Crystal & Space group & Theory & off-diagonal share of the phonon thermal conductivity at 300 K calculated with HSE06 [%] & max-to-min anisotropy ratio of the phonon thermal conductivity at 300 K from HSE06 BTE calculations & Lattice thermal conductivity along the least conductive direction at 300 K (BTE, HSE06) [W m-1 K-1] & Average frequency-normalised phonon broadening at 300 K at the HSE06 level [%] & Average lattice thermal conductivity at 300 K from the Boltzmann transport equation (HSE06) [W m-1 K-1] \\
\hline
lanthanum selenite & P-1, #2 & Boltzmann equation in the hybrid HSE06 & 33 & 1.28 & 0.93 & 4.5 & 1.09 \\